Computed values

| Compound | Space group | Case | Functional | Remark | Result |
|---|---|---|---|---|---|
| H loss from adsorbed Mo(NH<sub>2</sub>)F<sub>6</sub> to give Mo(NH)F<sub>6</sub>* and H* on β-Mo<sub>2</sub>N(001) with Mo/N termination | - | - | harmonic transition-state theory on RPBE//rev-vdW-DF2 | - | log10 of the forward rate constant in s⁻¹ at 200 °C 0.9; log10 of the forward rate constant in s⁻¹ at 300 °C 3.0; log10 of the forward rate constant in s⁻¹ at 400 °C 4.5; log10(k<sub>rev</sub>/s⁻¹) at 300 °C, per site at unit coverages 4.8 |
| gas-phase dissociative electron attachment e⁻ + ZnMe(hfac) → Zn(hfac) + CH3⁻ | - | hfac: hexafluoroacetylacetonato | r2SCAN-D4//ωB97X-D3(BJ) | not checked against measurements | thermochemical threshold at 0 K 3.08 eV |
| the first transition state in the aqueous cleavage of the Si-O bond of Si(OH)F2-OH by HF with H3O⁺ | - | 3 further explicit waters, etchant at 1 mol/L, its parts already together, associative path; at this point: Si-F forms | ωB97M-V/SMD//B3LYP-D4 | - | Wiberg bond index (WBI) for the Si-O bond to the departing group 0.80; IAO partial charge of the central Si 2.05 e; charge of the departing O atom in the intrinsic atomic orbital basis -0.90 e; Wiberg bond index of the forming Si–F bond 0.14 |
| amorphous InGaZnO<sub>4</sub> (quenching rate = 270 K/ps) containing one interstitial O<sub>2</sub> molecule | - | charge -2, as a peroxide ion, with O bonded to In at 2.23 Å, In at 2.39 Å, and O bonded to Ga at 2.00 Å, Ga at 2.20 Å, Ga at 2.25 Å | r²SCAN | a learned potential made the glass | bond length d(O-O) 1.487 Å; maximum harmonic wavenumber ν̃_max of the defect atoms, host held fixed 860 cm^-1; average Bader effective charge of the O in question -0.73 e |
| monoclinic HfO<sub>2</sub> | - | carbon interstitial, charge +3, spin 1/2, about C1 symmetry, nucleus: Hf with 7 O at 2.01 to 2.33 Å, 4.52 Å from the atom with the most spin | PBEsol on HSE06 geometries | this charge is never the stable one | Voronoi spin population of the atom 0.007 electrons |
| Ir(111), with a quarter layer of O in fcc hollows (2×2) | - | surface O atom (bonded to Ir, and to S of the adsorbate; 0.8 Å above the adsorbate-free surface's top heavy atom) beside intact adsorbed SO2, coverage 0.98 per nm² | r2SCAN on r2SCAN+rVV10 geometries | a bond of the surface opens | O Bader charge (ground state) -1.17 e; Bader atomic charge q(O) in the core-hole final state, hole charge counted -0.74 e |
| RhAl | Pm-3m | free-standing 1.8 nm thick (111) film, 21 atomic layers, both faces Al-terminated, 300 K, current along [10-1] | r²SCAN | not checked against measurements | ballistic electrical conductance per unit transverse length 10.4 G₀/nm; area-specific ballistic conductance G<sub>bal</sub>/A 0.446 ×10¹⁵ S/m²; ballistic conductance per unit area relative to bulk 1.08; electrical conductivity normalized to the bulk value for the same constant relaxation time 0.798 |
| pristine Ru(0001) | - | reaction [C6H13S]* + Ru(tmm)(CO)3 → [C6H13S]Ru(tmm)(CO)2* + CO (Ru(tmm)(CO)3 = tricarbonyl(trimethylenemethane)ruthenium) at a full inhibitor layer of hexanethiol (bound by HexSH → C6H13S* + ½ H2; 5.7 per nm²), less one molecule per cell,, 1.57 nm² cell, gas at 10 Pa | transition-state theory on optB88-vdW//r2SCAN+rVV10 | not checked against measurements; from a constrained structure, not a true saddle; with estimated vibrations | log10 of the forward rate constant from the adsorbed state (s⁻¹) at 250 °C -14.2 |
| Al | Fm-3m | cleavage through a sheet of Ta on Al sites in the (111) plane, 3.63 Ta per nm² or 1 per 4 primitive cells of the plane, neutral cell, cut between atomic planes 2.30 Å apart | r2SCAN+rVV10 on r2SCAN geometries | the same calculation in r2SCAN missed its lab check | change in relaxed ideal work of fracture per Ta atom (energy at the new surface minus that in the bulk, negative if embrittling) 0.43 eV; change in relaxed work of separation ΔW<sub>sep</sub>/W<sub>sep</sub>,0 relative to the pure crystal 11.5 % |
| bare Si(100), with buckled dimers (p(2×2)) | - | gain peak (mostly the rock of CH3 bonded to N; the lower in wavenumber of 2 such) in the infrared difference spectrum (after less before, reacting groups only, field normal to the surface, 20 cm-1 line width) of the step SiMe3(NMe2) → SiMe3* + NMe2*, 1.2 nm² cell | r2SCAN+rVV10 | the product may have lower forms | wave number (harmonic) 1150 cm^-1 |
| amorphous multicomponent oxide with In, Ga and Zn cations in a mole ratio of 1:3:2 | - | O atom (neighbours Ga at 1.81 Å (which has 4 O), Zn at 1.93 Å (4 O), In at 2.09 Å (5 O)), defect-free, quenched sample 4 | LAK ΔSCF on r2SCAN geometries | not checked against measurements; a learned potential made the glass | O 1s core-level binding energy shift relative to the O average in the defect-free film -0.23 eV |
| polar orthorhombic Hf<sub>0.5</sub>Zr<sub>0.5</sub>O<sub>2</sub> (space group 29) with cation-site Gd at 12.5% and compensating O vacancies on 3.12% of the O sublattice | - | stress-free, one quasi-random Hf14Zr14Gd4O62 cell | HSE | not checked against measurements | lattice parameter a 5.278 Å; unit-cell parameter b 5.093 Å; cell length c 5.144 Å |
| Al(CH<sub>3</sub>)<sub>3</sub>Cl on W(110) | - | - | optB88-vdW//rev-vdW-DF2 | the same calculation in rev-vdW-DF2 missed its lab check; a bond is so stretched that an adsorbate may be little more than its pieces; some starts fell apart, so it may be short-lived | ΔE<sub>form</sub> (ref. Al(s), CH<sub>4</sub>(g), HCl(g), H<sub>2</sub>(g)) -1.98 eV |
| amorphous multicomponent oxide with In, Ga and Zn cations in a mole ratio of 1:1:2 | - | Zn atom (bonded to 4 O; 2.47 Å from the defect) at an O vacancy holding two H (charge +2; as one H on metal and a hydroxyl; the missing O was bonded to 2 In and 2 Zn; nearest metals In at 2.0 Å, Zn at 2.5 Å, In at 2.8 Å, Zn at 3.1 Å and Zn at 3.5 Å) | r²SCAN | not checked against measurements; a learned potential made the glass; without the cell's charged background, about 0.2 eV higher per unit of positive charge; with the core hole its sign may differ | initial-state ΔBE(Zn 1s) vs. the Zn mean in the defect-free film 0.21 eV; initial-state Zn 1s core-level shift (CLS) from the same atom's binding energy in the pristine structure 0.20 eV |
| an isolated pair of neutral Ar and Ca atoms | - | lowest electronic state found | scalar-relativistic r2SCAN | - | highest occupied molecular orbital (HOMO) energy at r = 0.2 Å -4.82 eV; highest occupied molecular orbital (HOMO) energy at r = 0.25 Å -3.80 eV; highest occupied molecular orbital (HOMO) energy at r = 0.3 Å -3.24 eV; highest occupied molecular orbital (HOMO) energy at r = 0.35 Å -1.78 eV; highest occupied molecular orbital (HOMO) energy at r = 0.4 Å -2.20 eV; highest occupied molecular orbital (HOMO) energy at r = 0.45 Å -2.65 eV |
| tin–hafnium neutral-atom pair in isolation | - | lowest electronic state found, spin-unrestricted | scalar-relativistic ωB97M-V | unlike r2SCAN's | net number of unpaired electrons at 1.5 Å 0.00; net number of unpaired electrons at 2.4 Å 2 |
| zinc-blende ZnSe | #216 | tantalum interstitial, with the pure elements as reservoirs | HSE | a lower state may be missing; a hybrid suits this metal reservoir poorly; not checked against measurements | formation energy with the Fermi level at midgap 3.50 eV; most stable charge state with the Fermi level at midgap 2 e; formation energy in the +3 charge state with the Fermi level at the valence band maximum 0.68 eV; formation energy in the +2 charge state with the Fermi level at the valence band maximum 1.08 eV; formation energy in the +1 charge state with the Fermi level at the valence band maximum 3.12 eV |
| Ir(111) under a methylated silica monolayer that faces it with 2 metal-bound oxygens and 2 hydroxyl groups per Si8O12 cell | - | a model of a low-k dielectric | RPA | not checked against measurements; an idealized interface; sensitive to the k-points | energy gained as the hydroxylated monolayer bonds to the metal and releases H2 (positive if favorable) 0.038 J/m² |
| free-standing (100)-oriented anatase TiO<sub>2</sub> film (I41/amd, 9 cation layers thick) | - | bare | r2SCAN on r2SCAN+rVV10 geometries | not checked against measurements | E<sub>surf</sub> (mean of both faces) 0.8 J/m2; magnitude of the vacuum-level offset between the two faces 0.01 eV |
| elementary step SiHCl<sub>2</sub>* + * → SiCl<sub>2</sub>* + H* on Ni(111) | - | - | optB88-vdW//rev-vdW-DF2 | the same calculation in rev-vdW-DF2 missed its lab check; the saddle is mainly another motion than the bond's breaking | E<sub>a</sub> from the adsorbed reactant 0.04 eV |
| gaseous OsOCl | - | name: chlorooxoosmium | ωB97M-V//ωB97X-D3(BJ) | not checked against measurements | ionisation energy (vertical) 9.44 eV; vertical electron affinity (VEA) 1.98 eV |
| methylated amorphous SiO2 (a model of SiOCH), with 2.8 Si-CH3 and 1.4 OH per nm², carrying the product of O-H* + Ru(dmbd)(CO)3 → O-Ru(CO)3(dmbd·H)* | - | reaction Ru(CO)3(dmbd·H)* + H2 → RuH(CO)3* + dmbd·H2, 1.45 nm² cell | rev-vdW-DF2//r2SCAN+rVV10 | not checked against measurements; a higher saddle may lie on the way; one patch of a glass that a learned potential made; the slab may have a lower form | E<sub>TS</sub> − E<sub>IS</sub>, with the adsorbed state as initial state (IS) 1.06 eV; ΔE<sub>TS</sub> (vs. separated reactants) 0.98 eV |
| wurtzite GaN | #186 | gold on the gallium site, charge +1, 3 unpaired electrons, no free-carrier scattering, 1e20 defects/cm³ | r2SCAN + T-matrix and Boltzmann transport | this method missed its lab check on dopants that give free carriers; the defect's scattering is probably a little low; leaves out scattering by the defect's spin or reorientation | mean phonon-defect scattering rate at 1 THz (force-constant perturbation only) 0.052 ns⁻¹; mean phonon-defect scattering rate at 1.5 THz (force-constant perturbation only) 0.32 ns⁻¹; mean phonon-defect scattering rate at 2 THz (force-constant perturbation only) 1.4 ns⁻¹; mean phonon-defect scattering rate at 3 THz (force-constant perturbation only) 33 ns⁻¹; mean phonon-defect scattering rate at 4 THz (force-constant perturbation only) 82 ns⁻¹; mean phonon-defect scattering rate at 6 THz (force-constant perturbation only) 49 ns⁻¹ |
| reaction SiCl* + H* → HCl* + Si* on Si-terminated ZrSi2(021) (axes c < a < b) | - | - | harmonic transition-state theory on RPBE//rev-vdW-DF2 | - | common logarithm of the rate constant of the forward reaction in s⁻¹ per site, at 200 °C and unit coverages -6.3; common logarithm of the rate constant of the forward reaction in s⁻¹ per site, at 300 °C and unit coverages -2.9; common logarithm of the rate constant of the forward reaction in s⁻¹ per site, at 400 °C and unit coverages -0.5; log10(k<sub>rev</sub>/s⁻¹) at 300 °C, per site at unit coverages 11.3 |